Computed values

(2×2)-O_hcp/Ru(0001) at θ_O = 0.25, Pt atom (in C9H15Pt; bonded to 8 C) of the adsorbed product of the step Pt(MeCp)Me3 → C9H15Pt* + H* (Pt(MeCp)Me3 dissociates at a C-H bond of the ring's methyl), surface coverage 0.99 nm⁻²
functional: r2SCAN ΔSCF on r2SCAN+rVV10 geometries
remark: not checked against measurements; the product may have lower forms; less sure for a transition metal in a compound
core-level Pt 4f7/2 binding-energy shift (relative to Pt bonded to 8 C in gaseous Pt(MeCp)Me3, after adding the adsorbate-free surface's work function): -0.36 eV
initial-state part of the Pt 4f7/2 shift (relative to Pt bonded to 8 C in gaseous Pt(MeCp)Me3, after adding the adsorbate-free surface's work function): 1.47 eV
final-state (screening) part of the Pt 4f7/2 shift (relative to Pt bonded to 8 C in gaseous Pt(MeCp)Me3, after adding the adsorbate-free surface's work function): -1.83 eV

hexagonal tantalum silicide (TaSi$_2$) in P6$_2$22, Co dopant on a Ta site (Co$_{Ta}$)
functional: DFT (r2SCAN)
remark: not checked against measurements; it's magnetic in only some functionals
relative formation energy of Co (most stable site = 0) under extreme Ta-rich conditions, at which a native defect forms at no energy cost: 3.27 eV
relative formation energy of Co (most stable site = 0) under extreme Si-rich conditions, at which a native defect forms at no energy cost: 0.00 eV
formation energy relative to the most stable Co site, at the midpoint of the chemical potential range: 0.15 eV

freestanding (111)-oriented ZrO$_2$ thin film 2 cation layers thick, cut from the ferroelectric orthorhombic Pca2_1 phase, polar axis [001], (1×2) surface cell of 92 Å², 1 O²⁻ per cell transferred from the P− to the P+ surface, signs refer to the as-cut polarization
functional: LDA on r2SCAN+rVV10 geometries
remark: not checked against measurements
ΔE$_{bulk}$ of the parent phase relative to the m-phase (P21/c): 40.1 meV per cation

amorphous In-Ga-Zn-O (In:Ga:Zn = 4:2:3), O atom (bonded to 2 In and 1 Ga at 1.83 to 2.18 Å), quenched, defect-free, sample ID 2
functional: LAK on r2SCAN geometries
remark: such values missed their lab check; a learned potential made the glass; the sign means little, as η is near 1
NQCC C_Q for ¹⁷O: -5.04 MHz

P occupying an Al site at the coincidence-site-lattice Σ3 (112)[1$\bar{1}$0] symmetric tilt boundary in L1_2 Al$_3$Sc, 1 solute atom per 1.64 nm²
functional: RPBE
remark: not checked against measurements; the cut leaves faces that lie above the crystal's plain ones
effect of solute on work of separation, per solute atom, Rice-Wang (positive = cohesion-enhancing, negative = embrittling), without solute rearrangement to other surface sites: -0.48 eV

gaseous CS2, name: carbon disulfide
functional: binary-encounter-Bethe (BEB) theory on Hartree-Fock orbitals with an ωB97M-V threshold
remark: not checked against measurements
peak position of the electron-impact ionization cross section: 64 eV

cubic gallium arsenide (GaAs) in F$\bar{4}$3m, Bi_As at the (111) intrinsic stacking fault, net charge 0 e
functional: r2SCAN (VASP)
remark: not checked against measurements
E$_{seg}$ at the site nearest the fault plane, negative for binding: -0.036 eV

Si3Ge (P-4m2) with Ga on 4.17% of the Si sites (1.5×10²¹ cm⁻³), ordered alloy, periodic array of neutral dopants, site beside 2 Si and 2 Ge, at the undoped r2SCAN lattice, site symmetry mm2, no spin-orbit coupling
functional: HSE06 on r2SCAN geometries
remark: this method missed its lab check; another form is close in energy, and other methods may prefer it
rigid-band m*$_{opt}$ of the dopant-free host at matched hole concentration: 0.375 m_e
ħω_p (unscreened, undoped host in the RBA, equal hole density): 2.36 eV

isolated slab with 12 metal-atom layers built from bulk antipolar Pbca Hf$_{0.5}$Zr$_{0.5}$O$_2$ in the (100) orientation, Miller indices referred to a 10.0 × 5.2 × 5.1 Å cell, alternating Hf and Zr planes, clean surface
functional: r2SCAN on r2SCAN+rVV10 geometries
remark: not checked against measurements
E$_{surf}$ (mean of both faces): 1.99 J m⁻²
energy with respect to the bulk monoclinic (P21/c) phase: 314.7 meV per cation
ΔE$_{bulk}$ of the parent phase relative to the m-phase (P21/c): 40.9 meV per cation
absolute value of the vacuum-level discontinuity across the film: 0.00 eV

cubic Y2O3 in Ia-3, Cl migration by the interstitial mechanism, path: the lowest for long-range travel, charge -1
functional: DFT (r2SCAN)
remark: not checked against measurements
E$_m$: 1.91 eV

clean Mo(110), reaction Mo(cht)(CO)3 → Mo(cht)(CO)3* (between the inhibitors; Mo(cht)(CO)3 = tricarbonyl(cycloheptatriene)molybdenum) at a full inhibitor layer of (dimethylamino)trimethylsilane (bound by SiMe3(NMe2) → SiC5H14N* + ½ H2; 2.0 per nm²), 1.54 nm² of surface per supercell
functional: rev-vdW-DF2//r2SCAN+rVV10
remark: not checked against measurements; the inhibitors move aside, over an unknown barrier
adsorbed-product state energy with respect to the isolated reactants: -4.12 eV

F on O's site in amorphous In-Ga oxide (In:Ga = 1:5), at an O site originally bonded to Ga at 1.91 Å, Ga at 2.06 Å, Ga at 2.07 Å, In at 2.33 Å
functional: DFT (r2SCAN)
remark: a learned potential made the glass; not checked against measurements; one site in one model
O vacancy filling energy relative to ½F$_2$ (q = 0 empty, q = +1 filled, E$_F$ at the CBM, negative if exothermic): -4.83 eV
O vacancy filling energy relative to ½F$_2$ (q = +2 empty, q = +1 filled, E$_F$ at the CBM, negative if exothermic): -4.69 eV

structurally amorphous Ir$_{80}$P$_{20}$, rapidly cooled from the liquid state
functional: r2SCAN on PBEsol geometries
remark: a learned potential made the glass
rough fraction of the site-projected N(E$_F$) on Ir sites: 98 %
rough fraction of the site-projected N(E$_F$) on P sites: 2 %

vanadium–krypton neutral-atom pair in isolation, lowest electronic state found, unrestricted calculation
functional: scalar-relativistic r2SCAN
difference between the numbers of majority- and minority-spin electrons at 1.2 Å: 3
difference between the numbers of majority- and minority-spin electrons at 1.3 Å: 3
difference between the numbers of majority- and minority-spin electrons at 1.4 Å: 5
difference between the numbers of majority- and minority-spin electrons at 1.5 Å: 5
difference between the numbers of majority- and minority-spin electrons at 1.6 Å: 5
difference between the numbers of majority- and minority-spin electrons at 1.8 Å: 5

the gas-phase dissociative electron attachment e⁻ + TiCl3(OSiH3) → TiCl2(OSiH3) + Cl⁻
functional: ωB97M-V//ωB97X-D3(BJ)
remark: not checked against measurements; unsure, as CCSD(T) disagrees
0 K thermochemical threshold energy: 0.18 eV

unsupported 10-cation-layer HfO$_2$ ($\bar{1}$01) slab cleaved from the monoclinic P21/c phase, without adsorbed species
functional: r2SCAN+rVV10
remark: the same calculation in HSE06 missed its lab check; the k-mesh can miss a band edge
IE from the bulk valence band edge (two-face mean): 7.00 eV

magnesium oxide (MgO), pair made of a B dopant on a Mg site and a B dopant on a Mg site (B$_{Mg}$–B$_{Mg}$), most stable configuration of each charge state
functional: DFT (r2SCAN)
remark: not checked against measurements
lowest eigenvalue of the elastic dipole tensor in charge state 0 (positive for lattice expansion): -8.2 eV
intermediate eigenvalue of the elastic dipole tensor in charge state 0 (positive for lattice expansion): -3.1 eV
largest eigenvalue of the defect force-dipole tensor at charge 0 (positive when the defect expands the lattice): 20.2 eV

Ta vacancy in a stack of monoclinic HfO2(001) between TaN(001) electrodes, electrode plane in contact with the oxide, interface 1, first shell of 4 N + 1 O, defect coverage 7.5×10¹³ cm⁻²
functional: DFT-PBEsol
remark: one site in one model; includes another atom's leaving its site; another form of the defect shifts it differently; includes a wider rearrangement of the stack; only its sign was checked against measurements
shift of the metal/oxide barrier for electrons (positive toward higher effective work function): -0.13 eV

CH$_3$C(O)O on O-precovered Ir(111) (9.7 O/nm²), slab area 1.03 × 10⁻¹⁴ cm² per cell
functional: optB88-vdW//rev-vdW-DF2
remark: the same calculation in rev-vdW-DF2 missed its lab check on clean surfaces; the layer rearranges into a higher form than its reference, and a lower one may exist; the search may have missed a lower arrangement of the layer
formation energy (gas-phase references: CH$_4$, H$_2$O, H$_2$): 2.01 eV
adsorption energy relative to that on the clean surface (positive = destabilized): 0.77 eV

Si(001)/SiO$_2$/Hf$_{0.5}$Zr$_{0.5}$O$_2$ stack, Si atom (bonded to 4 O at 1.60 to 1.65 Å; 2.5 Å into the amorphous SiO2 from the Si/SiO2 interface at the channel's lower face) in a stack
functional: HSE06 ΔSCF
remark: atoms' shifts narrowly missed their lab check; one small model of the interface; the frozen core made Si's shifts 12% too large in test molecules; includes this model's interface dipole
Si 2p core-level shift with respect to the mean binding energy in the silicon interior: 3.16 eV

a-InGaZnO$_4$ (6.9 OH/nm²), C atom (in C4H10Al; bonded to 3 H and C; C-C 1.53 Å) of reacted AlEt3 (split into C4H10Al (on O) and C2H5 (on Ga)), surface coverage 0.86 nm⁻²
functional: HSE06 ΔSCF on r2SCAN+rVV10 geometries
remark: its lab check passed, but had no case like this; one small patch, and a learned potential made the glass; the surface is metastable, as it has a lower form; other products may be lower
carbon 1s ionisation energy referred to the adsorbate-free surface's vacuum level after calibration against a single measured line: 289.42 eV

splitting of the Si–N linkage of Si(OSiH$_3$)$_3$-NHSiH$_3$ (a molecular model of silicon oxynitride) by the OH⁻ anion in aqueous media, 3 added explicit waters, c(etchant) = 1 mol/L, along the associative path
functional: LC-ωPBE-D3(BJ)/SMD//B3LYP-D4
remark: this method missed its lab check; in ωB97M-V/SMD it lies below a neighboring minimum, so is no barrier from that side
Gibbs energy of the third activated complex (breaking of the Si-N bond and transfer of H) minus that of the separated reactants at 25 °C: 25.1 kJ mol⁻¹

Si-H cleavage by HF$_2$⁻(aq) in Si(SiH$_3$)(OH)$_2$-H (cluster model for Si), 3 added explicit waters, c(etchant) = 1 mol/L, along the associative path
functional: DLPNO-CCSD(T)/CBS//B3LYP-D4 plus ωB97M-V/SMD solvation
remark: this method missed its lab check; the change with temperature is unreliable
log10(k$_{Eyring}$/s⁻¹) per bond at 80 °C with 1 mol/L etchant: 3.1

Mg on the Ti site at the (011) twin boundary in C54 TiSi$_2$, substituting on the most compressed Ti site, one solute atom per 1.13 nm², with a the shortest axis and c the longest
functional: DFT (r2SCAN)
remark: not checked against measurements
energy of the segregated solute minus that of the solute on a substitutional site in bulk TiSi$_2$: 0.11 eV